DFT results

| Compound | Space group | System | Functional | Result |
|---|---|---|---|---|
| Mg2WMoO6 | R3 | Cl substituting for O (site 2 of 2), 1 in 24 | v2-sregTM | density of states within about 0.4 eV of the Fermi energy 0.248 states/eV per atom; near-E_F spin polarization -74.37 %; net magnetic moment of the simulation cell (spin only) 6.995 μB; largest atomic spin magnetic moment 2.189 μB |
| Bi2 O2 Sr2 Te3 | No. 12 | - | PBEsol | formation enthalpy -1.40 eV atom⁻¹ |